DFT results

According to LC-ωPBE-D3(BJ)/SMD//B3LYP-D4, the aqueous cleavage of the Hf-N bond of Hf(NH2)3-NHHf(NH2)3 (a cluster model of a nitrogen-rich nitride of Hf) by H3PO4 (extra explicit waters: 3, etchant: 1 M, path: new group binds to the metal first) (remark: this method missed its lab check; includes the metal's uptake of water; the metal may hold too few waters; forms with a further bridge, which can be much lower, were left out) has a Gibbs energy of the third intermediate relative to the separated reactants (with the bond whole and a new group other than water on the metal, 25 °C) of -639.1 kJ/mol, a Gibbs energy of the fourth transition state relative to the separated reactants (H transfer, 25 °C) of -610.2 kJ/mol, a Gibbs energy of the fourth intermediate relative to the separated reactants (with the bond whole and a new group other than water on the metal, 25 °C) of -615.8 kJ/mol, a Gibbs energy of the fifth transition state relative to the separated reactants (Hf-N breaks, 25 °C) of -557.3 kJ/mol and a Gibbs energy of the product complex relative to the separated reactants (25 °C) of -584.4 kJ/mol. According to r2SCAN+rVV10, the reaction Br* + H* → HBr(g) (recombinative desorption) at two neighbouring atoms of a step's edge (Ge-Br and Ge-H) on Si(001)-(2×1) with SB steps lacking rebonded edge atoms and H passivation away from the reaction site (in-plane supercell area 4.73 nm²) (remark: not checked against measurements; a state with two lone dangling bonds may have a lower, spin-polarized form) has a reaction energy (to the adsorbed products, before desorption) of 2.39 eV. At the ωB97M-V/C-PCM//B3LYP-D4 level, the aqueous oxidation of the Si-H bond of SiH(GeH3)F-H (a cluster model of SiGe) by HO2⁻ (3 further explicit waters, etchant at 1 mol/L, multistep oxidation) (remark: this method missed its lab check; probably too high, as this functional overestimates saddles with a long O-O bond) shows a Gibbs energy barrier at 25 °C (largest rise from the reactants or any minimum reached first) of 78.2 kJ/mol and a log10 of the Eyring rate per bond in s⁻¹ (25 °C, 1 mol/L of etchant) of -0.9. At the HSE06 on r2SCAN+rVV10 geometries level, Al in place of Hf paired with a vacancy of O at the 180° domain wall on (010) in polar orthorhombic (Pca21) HfO2 (with the tetragonal pattern kept and the polar layers in register, charge +1, defect at (0, 0, 0) and (0.25, -0.25, -0.25) of the non-polar parent's cell, 3-fold O site, one defect per 53 Å² of wall, wall moving with oxygen staying in its cation tetrahedron) (remark: not checked against measurements; uncorrected for its images' field, which can attract the wall) shows a barrier for the wall to step through the defect (easier direction) of 0.073 eV, a barrier for the wall to step through the defect (harder direction) of 0.074 eV, a highest overall climb for the wall to pass the defect (easier direction) of 0.487 eV and a highest overall climb for the wall to pass the defect (harder direction) of 0.670 eV. At the LAK on r2SCAN geometries level, an O atom (bonded to 1 In and 2 Ga; 3.99 Å from the defect) at an O vacancy holding one H (charge -1; as H on metal; the missing O was bonded to 4 Ga; nearest metals Ga at 1.7 Å, Ga at 2.0 Å, Ga at 2.2 Å, Ga at 2.2 Å and Ga at 3.3 Å) in amorphous In-Ga-O with In:Ga = 1:2 (remark: such values missed their lab check; a learned potential made the glass; it may ionize in a larger cell; metals trap two of the electrons, and in HSE06 such forms are almost never as stable as charge +1) shows a quadrupole coupling C_Q of ¹⁷O of 4.46 MHz. At the r2SCAN level, an O atom (of a hydroxyl; neighbours In at 2.24 Å (which has 6 O), In at 2.31 Å (5 O), In at 2.33 Å (6 O); H at 0.982 Å; 0.98 Å from the defect) at interstitial H (charge -1; as a hydroxyl; nearest metals In at 2.4 Å, In at 2.6 Å, In at 2.6 Å, Ga at 2.7 Å and In at 3.0 Å) in a-InGaZnO (In:Ga:Zn = 5:1:3) (remark: not checked against measurements; a learned potential made the glass; the structure isn't a minimum in HSE06; it may ionize in a larger cell; metals trap two of the electrons, and in HSE06 such forms are almost never as stable as charge +1; without the cell's charged background, about 0.2 eV higher per unit of positive charge; with the core hole its sign may differ) shows an initial-state O 1s binding-energy shift (relative to its element's mean in the defect-free film) of 0.65 eV and an initial-state O 1s binding-energy shift (relative to the same atom without the defect) of 0.69 eV. According to RPBE on r2SCAN geometries, Ag at an Ta site in a-Ta50N32O18 (averaged over sites) (remark: not checked against measurements; a learned potential made the glass; some hops differ from the host atom's; sites were chosen for an easy hop of the host's atom) has a binding energy to a neighbouring Ta vacancy (positive if they attract) of 0.04 eV. At the HSE06 on r2SCAN geometries level, a Ga atom (bonded to 4 O; to 5 O without the defect; 2.39 Å from the defect) at an O vacancy (charge +2; the missing O was bonded to 2 Ga and 1 Zn; nearest metals Ga at 2.3 Å, Zn at 2.4 Å, Ga at 2.4 Å, Ga at 3.1 Å and In at 3.5 Å) in amorphous form of InGaZnO4 (remark: such values missed their lab check; a learned potential made the glass; the sign means little, as η is near 1) shows a quadrupole coupling C_Q of ⁷¹Ga of -8.1 MHz. According to transition-state theory on r2SCAN+rVV10, the reaction Ru(cymene)(chd) → Ru(cymene)* + chd* (Ru(cymene)(chd) = (1,3-cyclohexadiene)(p-cymene)ruthenium) at a full inhibitor layer of acetic acid (bound by AcOH → C2H3O2* + ½ H2; 7.6 per nm²) on bare ruthenium(0001) (1.57 nm² slab cell, gas phase at 10 Pa) (remark: not checked against measurements; a surface atom is drawn up, over an unknown barrier; from a constrained structure, not a true saddle; the final products' energy is unknown; the inhibitors move aside, over an unknown barrier; with estimated vibrations) has a log10 of the net rate per site in s⁻¹, ignoring competing reactions (150 °C) of -79.4, a log10 of the net rate per site in s⁻¹, ignoring competing reactions (250 °C) of -64.8 and a log10 of the net rate per site in s⁻¹, ignoring competing reactions (350 °C) of -54.8. According to r2SCAN ΔSCF on HSE06 geometries, an O atom (bonded to 3 Al at 1.80 to 1.94 Å; 2.4 Å from the defect's centre; 2.7 Å into the amorphous Al2O3 from the interface) at an O vacancy (charge 0; 3.1 Å into the amorphous Al2O3 from the interface) in a stack of amorphous ZrO2 on amorphous Al2O3 (remark: atoms' shifts narrowly missed their lab check; one small model of the interface; includes a wider rearrangement of the stack; includes this model's interface dipole) has a core-level O 1s binding-energy shift (relative to the mean line inside the amorphous ZrO2 without the defect) of 0.53 eV. At the r2SCAN + Landauer transport level, the Σ75 52.2° asymmetric (3 -4 0)/(2 -11 10) GB in fcc Ir with segregated N (lowest-energy configuration from the search, coverage 3.61 nm⁻²) (remark: this method missed its lab check on pure metals' clean boundaries; the solute changed the boundary's structure) shows a specific resistance added to the clean boundary's of 0.133 fΩ m², a specific resistance of 0.720 fΩ m², a mean electron reflection probability (incident from the (3 -4 0) grain) of 59.6 %, a mean electron reflection probability (incident from the (2 -11 10) grain) of 59.0 % and a Landauer conductance per area of 0.8238 ×10¹⁵ S/m². At the r2SCAN-D4//ωB97X-D3(BJ) level, the gas-phase dissociative electron attachment e⁻ + iPrCpH → C5H5 (SMILES [C]1=CC=CC1) + iPr⁻ (parent molecule: 1-isopropylcyclopentadiene) (remark: not checked against measurements) shows a thermochemical threshold energy at 0 K of 4.47 eV.